DFT results

| crystal | case | theory | product bond length r(Ge–Si) for the newly formed bond [Å] | product bond length r(Ge–Cl) for the newly formed bond [Å] |
|---|---|---|---|---|
| chlorine-terminated Si(111) surface | reaction GeCl2(g) + Cl* → GeCl3* (insertion in a surface bond) at a surface Si atom, simulation cell of area 1.15 nm² | r²SCAN+rVV10 | 2.61 | 2.15 |